Computed values

Crystal	Symmetry	System	Theory	Remark	Result
cyclo[CH(SiCl2)CHCHCHCH] adsorbed on Sc/Si-terminated ScSi(010) (axes c < a < b)	-	-	RPBE//rev-vdW-DF2	the same calculation in rev-vdW-DF2 missed its lab check; the program warned about an electronic state	energy of formation from HCl(g), SiH4(g), CH4(g) and H2(g) 4.03 eV
rearranged, initially bare β-Si3N4(0001) with 5.3 N/nm² each replaced by 3 F	-	reaction N(surface) + 3 HF(g) → 3 F(surface) + NH3(g), cell area 1.50 nm²	r2SCAN+rVV10	not checked against measurements; a rebuilt layer, which a real surface needn't reach; its edge-sharing tetrahedra may be unusually reactive	cumulative average reaction energy up to this coverage, starting from zero -5.87 eV; average ΔE of reaction over the coverage range from 4.0 per nm² to the present coverage -3.11 eV
gaseous SiF2(NEtMe)	-	name: (ethylmethylamido)difluorosilicon	ωB97X-D3(BJ)	-	zero-point energy 3.205 eV
low-k organosilicate glass (SiCOH) with a 2:3 CH3:Si ratio (Si27C18O45H54 supercell)	-	one CO molecule, bottleneck of one cell, d(center–nearest atom) = 1.38 Å in the unperturbed host, guest–host d_min = 2.39 Å for O···H	r2SCAN on r2SCAN+rVV10 geometries	not checked against measurements; the glass is a bond-switching model; one of the path's saddles is unconfirmed, so the barrier may be too low	overall permeation barrier along the optimal minimum-energy path (MEP) through the glass, referenced to the isolated gas species 0.40 eV; migration energy Em (deepest site to the peak of the lowest-barrier path across the glass) 0.47 eV
SiClOC(CH3)(CHC(CH3)(O)) adsorbed on Si-terminated MnP-type RhSi(011) (axes b < a < c)	-	-	RPBE//rev-vdW-DF2	the same calculation in rev-vdW-DF2 missed its lab check	formation energy referenced to gas-phase CH4, H2O, SiH4, HCl and H2 3.98 eV
gas-phase dissociative electron attachment e⁻ + GaCl2(OSiMe3) → GaCl(OSiMe3)⁻ + Cl	-	-	ωB97M-V//ωB97X-D3(BJ)	not checked against measurements	thermochemical threshold at 0 K 1.27 eV
a-InGaZnO (In:Ga:Zn = 5:1:3)	-	O atom (bonded to 1 In, 1 Ga and 2 Zn at 1.93 to 2.17 Å), undefected host, quenched structure no. 4	LAK on r2SCAN geometries	such values missed their lab check; a learned potential made the glass	C_Q (e²qQ/h) of ¹⁷O 1.96 MHz
gaseous W(NH2)	-	name: amidotungsten	ωB97M-V//ωB97X-D3(BJ)	a ground state's spin is unsure	change in cation energy upon geometry optimization from the neutral structure -0.02 eV; anion relaxation energy (E_relaxed − E_neutral geometry) -0.12 eV
aq. reaction producing SiF3(OH) + H2 from SiHF3 + H2O	-	in pure water, 1 M undissociated molecules, continuum solvation only	PBE0-D3(BJ)/SMD//B3LYP-D4	checked against only a few measurements	change in Gibbs energy on reaction at 25 °C -79.1 kJ mol⁻¹
isolated system of one neutral oxygen atom and one neutral selenium atom	-	lowest state identified, negative values mean the selenium end is negative	scalar-relativistic r2SCAN	-	permanent dipole moment (PDM) at R = 0.15 Å -5.80 D; permanent dipole moment (PDM) at R = 0.2 Å -5.16 D; permanent dipole moment (PDM) at R = 0.25 Å -4.35 D; permanent dipole moment (PDM) at R = 0.3 Å -1.74 D; permanent dipole moment (PDM) at R = 0.35 Å -0.68 D; permanent dipole moment (PDM) at R = 0.4 Å 0.32 D
amorphous HfO2 surface bearing 6.7 OH groups per nm²	-	HfCl4 adsorbed on a full inhibitor layer of bis(dimethylamino)dimethylsilane (bound by SiMe2(NMe2)2 + H* → SiC4H12N* + C2H7N; 1.7 per nm²), less one molecule per cell,, supercell area of 1.19 nm²	transition-state theory on ωB97M-V//r2SCAN+rVV10	not checked against measurements; one patch of a glass that a learned potential made; with estimated vibrations	Arrhenius parameter Ea of molecular desorption at 250 °C 2.25 eV; log10(k_des/s⁻¹) for molecular desorption at 150 °C -8.7; log10(k_des/s⁻¹) for molecular desorption at 250 °C -3.5; log10(k_des/s⁻¹) for molecular desorption at 350 °C 0.0
SiC (silicon carbide)	P63mc, hexagonal	IDB* configuration of the (10-10) inversion domain boundary, with a periodicity of 30 Å	TASK on r2SCAN geometries	not checked against measurements; a shift away from the gap comes only from the repetition	calculated decrease in band gap -0.011 eV; valence band maximum relative to that of the perfect crystal 0.016 eV; E_CBM − E_CBM(perfect crystal) 0.026 eV
an intermediate of the gas-phase ligand exchange SiBr4 + AlH3 → SiHBr3 + AlH2Br	-	singlet, with both the old and the new bonds	PW6B95-D3(BJ)//ωB97X-D3(BJ)	not checked against measurements	enthalpy relative to the separated reactants at 298 K -9.6 kJ mol⁻¹
gaseous Pd(allyl)(NH2)	-	name: (allyl)(amido)palladium	binary-encounter-Bethe (BEB) theory on Hartree-Fock orbitals with an ωB97M-V threshold	not checked against measurements; Hartree-Fock's electronic state may differ from DFT's	peak electron-impact TICS 15.2 Å²; electron ionization (EI) cross-section peak energy 79 eV
CH3N(CH)CH2/Cu(111) adsorption system	-	-	rev-vdW-DF2	-	adsorbate net charge from Bader charge analysis -0.27 e; Δφ on adsorption at 0.9 nm² per adsorbate -1.20 eV; highest unscaled harmonic adsorbate frequency ω_max 3051 cm^-1
La-doped wurtzite Al0.67Sc0.33N with La on 4.17% of cation sites	-	stress-free, Al30Sc16La2N48 SQS supercell, one configuration, monodomain	DFT (LDA)	not checked against measurements	stiffness tensor element c11 283 GPa; stiffness tensor element c12 151 GPa; stiffness tensor element c13 134 GPa; stiffness tensor element c33 189 GPa; stiffness tensor element c44 91 GPa
dissociative attachment process e + WOBr3 → Br⁻ + WOBr2 in the gas phase	-	-	r2SCAN-D4//ωB97X-D3(BJ)	not checked against measurements; a ground state's spin is unsure	thermochemical threshold at 0 K 0.03 eV
CuAl2	I4/mcm	free-standing 1.35 nm diameter [100] nanowire, 60 atoms per repeat, as Al40Cu20, 300 K, current along the wire	PBEsol on rescaled r2SCAN geometries	not checked against measurements; partly reconstructed from the ideal cut; the k-mesh may miscount a channel	ballistic conductance at E − EF = -0.2 eV 8.47 G₀; ballistic conductance at E − EF = -0.1 eV 7.59 G₀; ballistic conductance at E − EF = +0.1 eV 9.19 G₀; ballistic conductance at E − EF = +0.2 eV 7.94 G₀
amorphous InGaZnO4	-	In atom (bonded to 6 O; 3.76 Å from the defect) at interstitial H (charge -1; as a hydroxyl; nearest metals Zn at 2.4 Å, Ga at 2.4 Å, Zn at 2.7 Å, In at 3.1 Å and In at 3.3 Å)	LAK on r2SCAN geometries	such values missed their lab check, which had only other elements; a learned potential made the glass; metals trap two of the electrons, and in HSE06 such forms are almost never as stable as charge +1; includes a lasting rearrangement of the glass	¹¹⁵In NQCC (C_Q) -261 MHz
F/Ge(100)-(2×1) (atomic adsorption, each dimer precovered with one SH and one H, all SH on one side of the row)	-	surface concentration 0.78E14 cm-2	r2SCAN+rVV10	a bond of the surface opens	shortest interfacial F-Ge bond, adsorbate F to substrate Ge 1.79 angstrom; length of the shortest S-H···F H-bond, measured from the surface H atom to the acceptor 2.07 angstrom
unsupported 7-cation-layer ZrO2 (112) slab cleaved from the tetragonal P42/nmc phase	-	pristine surface, indexed using lattice parameters 3.6, 3.6 and 5.2 Å	HSE06 on r2SCAN+rVV10 geometries	not checked against measurements; the k-mesh can miss a band edge	bulk-referenced electron affinity (average of the two surfaces) 2.17 eV
PbCaLi	P-6m2, hexagonal	DFT-r2SCAN optimised crystal structure	LAK + Boltzmann transport with a constant mean free path	not checked against measurements	transverse orbital magnetoresistance ratio averaged over three axes for field times mean free path of 100 T nm 1.4 %; transverse orbital magnetoresistance ratio averaged over three axes for field times mean free path of 1000 T nm 38 %; orbital contribution to the longitudinal magnetoresistance at Bλ = 100 T nm, averaged over x, y and z 0.27 %; orbital contribution to the longitudinal magnetoresistance at Bλ = 1000 T nm, averaged over x, y and z 3.0 %
amorphous SiO2 surface bearing 4.1 OH groups per nm²	-	reaction O-H* + HfCp(NMe2)3 → O-Hf(C5H5)(NMe2)2* + HNMe2 (HfCp(NMe2)3 = (cyclopentadienyl)tris(dimethylamido)hafnium) at a full inhibitor layer of 1,2,4-triazole (bound by triazole + OH* → C2H2N3* + H2O; 3.4 per nm²), supercell area of 1.45 nm²	rev-vdW-DF2//r2SCAN+rVV10	not checked against measurements; a spectator ligand has slipped on or left its metal; one patch of a glass that a learned potential made; the slab has a lower form	reaction energy with the products still adsorbed, referenced to the separated reactants 0.35 eV
short-circuited IrO2(100)/HfO2(001)/IrO2(100) capacitor with a polar Pca2_1 film and O-terminated electrodes	-	8 cation planes thick, rutile IrO2 strained to fit the film, abrupt single-domain model, polarization counted from cubic fluorite	TASK on r2SCAN+rVV10 geometries	the same calculation in r2SCAN+rVV10 missed its lab check; the electrode is strained by up to 5.1%; includes any change in the interface's bonding	n-type SBH difference between polarization states (away from minus toward the electrode) 2.09 eV